Simulation summary

Ir15Pd2Ag15S32 [Pm] by r2SCANh → calculated band gap 0.82 eV
V8Li7B18F2 [P-3m1] by r²SCAN → volume 9.4 Å³/atom
GaSiCN [P3m1] by G0W0 with spin-orbit coupling → calculated band gap 4.39 eV
NiFeB2 [Amm2] by r²SCAN → volume 8.0 Å³/atom
Al2Hg2Cu3(001) [I4/mmm] by r²SCAN → surface energy 0.28 J/m2
TaLa3N4 [C2/m] by GGA-PBEsol → calculated band gap 0.00 eV
InZn4NaK2F12 [Imm2] by HSE → calculated band gap 4.83 eV
MgSnS2 [Pnma] by r²SCAN → net magnetic moment 0.00 μB/atom
Al2CuSbTe2(001) [I-4m2] by r2SCAN+rVV10 → surface energy 0.44 J/m2
RuNa7K8C16 [Pm] by r²SCAN → volume 18.5 Å³/atom
Co5Mg2SiB2 [P4/mbm] by r²SCAN (remark: −1.23 eV on another face) → adsorption energy of NH3 by r2SCAN -1.01 eV
TcIn14SrO24 [P-1] by HSE → calculated least direct gap 2.18 eV
Nd4PoTe5 [Pmc2_1] by r2SCAN+rVV10 → bulk modulus 54 GPa
CsK3Si2As4 [Cm] by HSE → calculated band gap 1.66 eV
Nb6Ba3Si4O26 [P31m] by the study of doping limits (r2SCAN, against HSE06's band edges) → p-type doping limit above the valence-band top 1.80 eV
CdOHF [P-3m1] by HSE06+D3 → net magnetic moment 0.00 μB/atom